Task: estimate the r²SCAN + spin-orbit coupling result for CB electrons in AlTh2H4 (I4/mcm) (remark: The undoped crystal's own electrons and holes change the coefficient by 10 μV/K or more up to 10²¹ per cm³ at 300 K, up to 10²¹ at 600 K and up to 10²¹ at 900 K, and the second set's often at heavier doping and lower temperature too. Those values, of which some even have their sign reversed, hang on the overlap, and on giving electrons and holes the same relaxation time. r2SCAN can close a real gap. HSE06 gives these bands no gap).
Answer: Seebeck coefficient at 600 K (doping 1e+18 per cm³) 6 μV/K, Seebeck coefficient at 600 K (doping 1e+19 per cm³) 6 μV/K, Seebeck coefficient at 600 K (doping 1e+20 per cm³) 6 μV/K and Seebeck coefficient at 600 K (doping 1e+21 per cm³) 4 μV/K

Q: What does HSE06 + spin-orbit coupling give for CB electrons in CaBaGe (Pnma)?
A: The Seebeck coefficient at 600 K (doping 1e+18 per cm³) is -460 μV/K, the Seebeck coefficient at 600 K (doping 1e+19 per cm³) is -272 μV/K, the Seebeck coefficient at 600 K (doping 1e+20 per cm³) is -116 μV/K and the Seebeck coefficient at 600 K (doping 1e+21 per cm³) is -54 μV/K.

Q: What does r²SCAN + spin-orbit coupling give for holes in the valence band of åkermanite (dicalcium magnesium disilicate)?
A: The Seebeck coefficient at 600 K (doping 1e+18 per cm³) is 833 μV/K, the Seebeck coefficient at 600 K (doping 1e+19 per cm³) is 634 μV/K, the Seebeck coefficient at 600 K (doping 1e+20 per cm³) is 436 μV/K and the Seebeck coefficient at 600 K (doping 1e+21 per cm³) is 239 μV/K.

Task: estimate the r²SCAN + spin-orbit coupling result for CB electrons in Ca3GeN3 (R-3) (remark: The undoped crystal's own electrons and holes change the coefficient by 10 μV/K or more up to 10¹⁹ per cm³ at 900 K, and the second set's often at heavier doping and lower temperature too. Those values hang on the gap, and on giving electrons and holes the same relaxation time. r2SCAN usually makes a gap too narrow. HSE06 gives these bands a gap of 1.26 eV).
Answer: Seebeck coefficient at 600 K (doping 1e+18 per cm³) -561 μV/K, Seebeck coefficient at 600 K (doping 1e+19 per cm³) -370 μV/K, Seebeck coefficient at 600 K (doping 1e+20 per cm³) -181 μV/K and Seebeck coefficient at 600 K (doping 1e+21 per cm³) -46 μV/K

Task: estimate the r²SCAN + spin-orbit coupling result for holes in La2W2O9 (P-1).
Answer: Seebeck coefficient at 600 K (doping 1e+18 per cm³) 722 μV/K, Seebeck coefficient at 600 K (doping 1e+19 per cm³) 524 μV/K, Seebeck coefficient at 600 K (doping 1e+20 per cm³) 326 μV/K and Seebeck coefficient at 600 K (doping 1e+21 per cm³) 129 μV/K

Q: What does r²SCAN + spin-orbit coupling give for CB electrons in AlCaSiH (P3m1) (remark: The undoped crystal's own electrons and holes change the coefficient by 10 μV/K or more up to 10¹⁸ per cm³ at 600 K and up to 10¹⁹ at 900 K, and the second set's often at heavier doping and lower temperature too. Those values hang on the gap, and on giving electrons and holes the same relaxation time. r2SCAN usually makes a gap too narrow. HSE06 gives these bands a gap of 0.89 eV)?
A: The Seebeck coefficient at 600 K (doping 1e+18 per cm³) is -605 μV/K, the Seebeck coefficient at 600 K (doping 1e+19 per cm³) is -420 μV/K, the Seebeck coefficient at 600 K (doping 1e+20 per cm³) is -226 μV/K and the Seebeck coefficient at 600 K (doping 1e+21 per cm³) is -68 μV/K.

Task: estimate the HSE06 + spin-orbit coupling result for electrons in AgTiVO5 (C2/c).
Answer: Seebeck coefficient at 600 K (doping 1e+18 per cm³) -637 μV/K, Seebeck coefficient at 600 K (doping 1e+19 per cm³) -440 μV/K, Seebeck coefficient at 600 K (doping 1e+20 per cm³) -251 μV/K and Seebeck coefficient at 600 K (doping 1e+21 per cm³) -98 μV/K

Q: What does r²SCAN + spin-orbit coupling give for holes in the valence band of phase III sodium sulphate?
A: The Seebeck coefficient at 600 K (doping 1e+18 per cm³) is 755 μV/K, the Seebeck coefficient at 600 K (doping 1e+19 per cm³) is 557 μV/K, the Seebeck coefficient at 600 K (doping 1e+20 per cm³) is 360 μV/K and the Seebeck coefficient at 600 K (doping 1e+21 per cm³) is 175 μV/K.

Task: estimate the r²SCAN + spin-orbit coupling result for holes in the valence band of Mg3Si9B36C (R3m) (remark: The undoped crystal's own electrons and holes change the coefficient by 10 μV/K or more up to 10¹⁸ per cm³ at 900 K, and the second set's often at heavier doping and lower temperature too. Those values hang on the gap, and on giving electrons and holes the same relaxation time. r2SCAN usually makes a gap too narrow. HSE06 gives these bands a gap of 1.64 eV).
Answer: Seebeck coefficient at 600 K (doping 1e+18 per cm³) 664 μV/K, Seebeck coefficient at 600 K (doping 1e+19 per cm³) 466 μV/K, Seebeck coefficient at 600 K (doping 1e+20 per cm³) 270 μV/K and Seebeck coefficient at 600 K (doping 1e+21 per cm³) 93 μV/K

Q: What does HSE06 + spin-orbit coupling give for holes in the valence band of C11H16N2O6Zn (P1)?
A: The Seebeck coefficient at 600 K (doping 1e+18 per cm³) is 750 μV/K, the Seebeck coefficient at 600 K (doping 1e+19 per cm³) is 552 μV/K, the Seebeck coefficient at 600 K (doping 1e+20 per cm³) is 353 μV/K and the Seebeck coefficient at 600 K (doping 1e+21 per cm³) is 156 μV/K.

Task: estimate the HSE06 + spin-orbit coupling result for CB electrons in MgBa2AsP (Cmc21).
Answer: Seebeck coefficient at 600 K (doping 1e+18 per cm³) -505 μV/K, Seebeck coefficient at 600 K (doping 1e+19 per cm³) -310 μV/K, Seebeck coefficient at 600 K (doping 1e+20 per cm³) -138 μV/K and Seebeck coefficient at 600 K (doping 1e+21 per cm³) -63 μV/K

Task: estimate the r²SCAN + spin-orbit coupling result for electrons in AgO (P21/c) (remark: The undoped crystal's own electrons and holes change the coefficient by 10 μV/K or more up to 10¹⁹ per cm³ at 300 K, up to 10²⁰ at 600 K and up to 10²¹ at 900 K, and the second set's often at heavier doping and lower temperature too. Those values hang on the gap, and on giving electrons and holes the same relaxation time. r2SCAN usually makes a gap too narrow. HSE06 gives these bands a gap of 0.84 eV).
Answer: Seebeck coefficient at 600 K (doping 1e+18 per cm³) -95 μV/K, Seebeck coefficient at 600 K (doping 1e+19 per cm³) -110 μV/K, Seebeck coefficient at 600 K (doping 1e+20 per cm³) -199 μV/K and Seebeck coefficient at 600 K (doping 1e+21 per cm³) -120 μV/K